Calculations on the reaction Ti(NH3)Br4* → Ti(NH3)Br3* + Br* on N/Ti-terminated TiN(100) with RPBE//rev-vdW-DF2 yield an activation barrier relative to the adsorbed reactant of 0.67 eV.
Calculations on tetrakis(dimethylamido)zirconium adsorbed on NH2/NH-terminated amorphous Si3N4 (4.3 NH2/nm², 4.3 NH/nm²) (in-plane cell area 1.16 nm², pressure of the gas 10 Pa) with transition-state theory on r2SCAN+rVV10 (remark: not checked against measurements; one patch of a glass that a learned potential made; the slab has a lower form) yield a log10(equilibrium coverage) of the molecularly adsorbed species at 250 °C, as a fraction of sites and with reactions neglected of -6.0.
With DFT (r2SCAN), we obtain for Si on the Ru site at the coincidence interface between RuAl(110) and N-terminated TiN(111) (substituting on the most open Ru site, one solute atom per 1.64 nm², matched at 13:21 surface cells, rotated by 11.3°, TiN strained by 1.7% and -1.2%) (remark: not checked against measurements; an idealized interface, with no sites tried inside the TiN) a segregation energy from substitutional solution in the RuAl bulk (negative when the solute is bound) of -0.21 eV.
Calculations on Si-C cleavage by HF2⁻(aq) in Si(OH)3-CH2SiH3 (cluster model for SiC or SiCO) (3 additional explicit H₂O, etchant at 1 mol L⁻¹, associative reaction path) with ωB97M-V/C-PCM//B3LYP-D4 (remark: this method missed its lab check) yield a ΔG(separated reactants → reactant complex) at 25 °C of 19.3 kJ/mol, a free energy of the Si–F bond-forming transition state TS1 relative to the isolated reactants at 25 °C of 60.2 kJ/mol, a Gibbs free energy of the intermediate (adduct) relative to the separated reactants at 25 °C of 37.4 kJ/mol, a ΔG(TS2) vs. separated reactants (Si–C scission, 3 H transfers, 25 °C) of 141.5 kJ/mol and a G_rel of the product complex (25 °C, reference: infinitely separated reactants) of -86.6 kJ/mol.
With optB88-vdW//rev-vdW-DF2, we obtain for CH3C(CH)(CH3)NH2(ads) → CH3C(C)(CH3)NH2(ads) + H(ads) on the Ru(0001) surface (remark: not checked against measurements) a reaction energy at infinite separation of the adsorbed species of -0.51 eV.
With r2SCAN+rVV10, we obtain for the reaction O-[C3H9Si]* + HfCl4 → O-HfCl3* + [C3H9Si]Cl at a full inhibitor layer of (dimethylamino)trimethylsilane (bound by SiMe3(NMe2) + H* → SiC3H9* + C2H7N; 3.0 per nm²), less one molecule per cell, on hydroxylated monoclinic ZrO2(-111) facet bearing 4.5 bridging OH groups per square nanometer (surface cell area 1.33 nm²) a reacting Si-Cl distance at the transition state of 2.34 Å, a reacting Hf-O distance at the transition state of 1.93 Å, a reacting Si-O distance at the transition state of 2.31 Å and a reacting Hf-Cl distance at the transition state of 2.61 Å.
With B3LYP-D4/C-PCM, we obtain for the second intermediate in the aqueous cleavage of the In-O bond of In(OH)2(H2O)-OGa(OH)2(H2O) (a cluster model of an oxide of In, Ga, Zn or Sn, such as IGZO or ITO) by oxalic acid (3 further explicit waters, etchant at 1 mol/L, a path on which the metal first binds the new group; at this point: with the bond whole and a new group other than water on the metal) an In–O(leaving group) distance of 2.208 Å.
Calculations on an isolated pair of neutral Ne and Ge atoms (lowest electronic state found, head-on collision, by centre-of-mass energy) with scalar-relativistic ωB97M-V (remark: not checked against measurements) yield a r_min at 1 eV of 1.916 Å, a r_min at 3 eV of 1.634 Å, a r_min at 10 eV of 1.341 Å, a r_min at 30 eV of 1.101 Å, a r_min at 100 eV of 0.863 Å and a r_min at 300 eV of 0.644 Å.
With DFT (r2SCAN), we obtain for an O atom (bonded to 2 In and 1 Ga; 1.81 Å from the defect) at interstitial H (charge -1; as a hydroxyl; nearest metals Zn at 2.3 Å, Ga at 2.5 Å, In at 2.5 Å, Zn at 2.7 Å and Ga at 2.8 Å) in amorphous indium gallium zinc oxide with an atomic ratio of In:Ga:Zn = 4:1:1 (remark: not checked against measurements; a learned potential made the glass; it may ionize in a larger cell; metals trap two of the electrons, and in HSE06 such forms are almost never as stable as charge +1; without the cell's charged background, about 0.2 eV higher per unit of positive charge; with the core hole its sign may differ) an initial-state O 1s core-level shift (CLS) from the mean O binding energy in the defect-free film of 0.25 eV and an initial-state contribution to the O 1s binding energy shift, referenced to the same atom with no defect present of 0.29 eV.
With r2SCAN+rVV10, we obtain for the reaction Ru(acac)2(CO)2 → Ru(acac)2(CO)* + CO (Ru(acac)2(CO)2 = bis(acetylacetonato)dicarbonylruthenium) at a full inhibitor layer of (dimethylamino)trimethylsilane (bound by SiMe3(NMe2) + H* → SiC3H9* + C2H7N; 2.8 per nm²), less one molecule per cell, on amorphous SiO2 with 4.1 OH/nm² (surface cell area 1.45 nm²) (remark: not checked against measurements; an unconfirmed saddle; crowded by its periodic images; one patch of a glass that a learned potential made; the slab has a lower form) a ΔE‡ (from the adsorbed state) of 2.09 eV.
Calculations on SiF-covered Ru/Si-terminated RuSi(110) in the CsCl structure (supercell area of 0.97 nm²) with rev-vdW-DF2 (remark: lies above a mixture of thinner and denser layers in rev-vdW-DF2) yield a work function Φ at 6.2 nm⁻² of 6.28 eV and an average net Bader charge on each adsorbate at 6.2 nm^-2 of 0.21 e.
Calculations on the reaction Mo(PhEt)2 → C16H19Mo* + H* (by C-H scission; Mo(PhEt)2 = bis(ethylbenzene)molybdenum) at a full inhibitor layer of (dimethylamino)trimethylsilane (bound by SiMe3(NMe2) → SiC5H14N* + ½ H2; 2.0 per nm²) on W (110), bare (in-plane cell area 1.48 nm², pressure of the gas 10 Pa) with transition-state theory on rev-vdW-DF2//r2SCAN+rVV10 (remark: not checked against measurements; a structure isn't fully relaxed; an unconfirmed saddle; other bonds change too; the inhibitors move aside, over an unknown barrier; with estimated vibrations) yield a log10 of the reactive sticking coefficient at 250 °C of -13.9.
Calculations on rutile TiO2 with 1 Al for Ti and 1 Sb for Ti in 8 formula units (lowest arrangement found, stress-free, space group Imm2, the ideal rutile cell's axes a ≤ b, single domain at 0 K and fixed strain) with DFT (LDA) (remark: the same calculation in r2SCAN+rVV10 missed its lab check; functionals disagree on whether it's polar; undoped rutile TiO2 comes out much too soft) yield a smallest eigenvalue of the static dielectric tensor of 74.0, a middle eigenvalue of ε_static of 101 and a largest eigenvalue of the static dielectric tensor of 128.
With DFT (r2SCAN), we obtain for an O atom (bonded to 1 In and 2 Ga; 3.11 Å from the defect) at interstitial H (charge -1; as a hydroxyl; nearest metals Ga at 2.4 Å, Zn at 2.6 Å, In at 2.7 Å, Ga at 2.8 Å and In at 2.9 Å) in amorphous indium gallium zinc oxide with an atomic ratio of In:Ga:Zn = 3:2:1 (remark: not checked against measurements; a learned potential made the glass; it may ionize in a larger cell; metals trap two of the electrons, and in HSE06 such forms are almost never as stable as charge +1; without the cell's charged background, about 0.2 eV higher per unit of positive charge; with the core hole its sign may differ) an initial-state O 1s core-level shift (CLS) from the mean O binding energy in the defect-free film of -0.77 eV and an initial-state contribution to the O 1s binding energy shift, referenced to the same atom with no defect present of -0.17 eV.
Calculations on a gold atom occupying a silicon lattice site (Au_Si) in 4H-SiC (at the h site of Si, total magnetic moment 2 μ_B for q = -1 and 1 μ_B for q = -2) with DD-r2SCAN yield a (-/2-) thermodynamic transition level above the valence band edge of 2.31 eV and a (-/2-) thermodynamic transition level below the conduction band edge of 1.19 eV.
With r2SCAN+rVV10, we obtain for Pca2₁ ZrO2 with 3.12% Be on cation sites, compensated by vacancies on 1.56% of O sites ((001) thin film under -2% epitaxial strain, equal biaxial, one Zr31BeO63 SQS supercell, single-domain, Cartesian 1 along the longest lattice vector of the polar cell, 3 along +P with fluorite as the zero of polarization) (remark: not checked against measurements) an elastic stiffness constant C11 of 406 GPa, an elastic stiffness constant C22 of 362 GPa, an elastic stiffness constant C33 of 377 GPa, an elastic stiffness constant C23 of 125 GPa, an elastic stiffness constant C13 of 139 GPa and an elastic stiffness constant C12 of 193 GPa.
With r2SCAN+rVV10//rev-vdW-DF2, we obtain for CCCHCHCHCO adsorbed on Cu(111) (remark: the same calculation in rev-vdW-DF2 missed its lab check) a formation energy referenced to gas-phase CH4, H2O and H2 of 10.76 eV.
With ωB97X-D3(BJ), we obtain for the gas-phase abstraction Rh(MeCp)(chd) + H → Rh(cyclo[C(CH2)CHCHCHCH])(chd) + H2 (chd: 1,3-cyclohexadiene) a Hirshfeld charge q(Rh) in the first product of 0.33 e, a length of the new H-H bond in the second product of 0.76 Å and a H–H Mayer bond order (newly formed bond, second product) of 1.00.
Calculations on an O vacancy near the interface of amorphous HfO2 on amorphous InGaZnO4 (6.5 Å into the amorphous InGaZnO4 from interface 2, at a site bonded to 1 Ga + 1 In + 1 Zn) with HISS (remark: one site in one model; a metastable level in HSE06; the glass itself may hold the carrier; a nearby site is lower; a lower state of another sort isn't counted; a lower structure may be missing; the same calculation in HSE06 missed its lab check) yield a (+2/+1) charge transition level above the VBM of amorphous InGaZnO4 of 3.40 eV.
With RPBE//r2SCAN+rVV10, we obtain for amorphous HfO2 with 6.7 OH per nm², after replacing 6.7 OH per nm² by F (1.20 nm² cell) (remark: a rebuilt layer, which a real surface needn't reach; one patch of a glass that a learned potential made) an E_vac(modified) − E_vac(unmodified), each relative to the potential deep in the slab of 1.91 eV.
Calculations on the gas-phase reaction V(SH)4 → V(SH)3 + SH with a collision-limit estimate on CCSD(T)//PBE0-D3(BJ) (remark: not checked against measurements; a large T1 diagnostic) yield an upper-bound log10 k(p→∞) at 200 °C, with k in s⁻¹ of -10.7, an upper-bound log10 k(p→∞) at 300 °C, with k in s⁻¹ of -5.6 and an upper-bound log10 k(p→∞) at 400 °C, with k in s⁻¹ of -2.1.
With r2SCAN with semicore states, we obtain for a Ga atom (bonded to 4 O at 1.82 to 1.92 Å) in InGaZnO4 (amorphous, low density, 5.24 g/cm³) (sample 7, generated by quenching, no defect introduced) (remark: such values missed their lab check; a learned potential made the glass) a C_Q(⁷¹Ga) of 16.0 MHz.
With rev-vdW-DF2, we obtain for the reaction Al(C2H5)(acac)* → Al(acac)* + C2H5* on Al/Sc-terminated Al3Sc(111) (acac: acetylacetonate) (remark: this method puts whole depositions too far uphill) a reaction energy at infinite separation of the adsorbed species of 0.40 eV.
With DFT (r2SCAN), we obtain for amorphous TaN with one Ta atom replaced by Ge (mean value over the sites sampled) (remark: not checked against measurements; a learned potential made the glass; some hops don't start from their lowest state; some hops end in hardly any well; the glass settled further at some sites; sites were chosen for an easy hop of the host's atom) a vacancy exchange barrier with a neighboring Ta vacancy of 0.43 eV.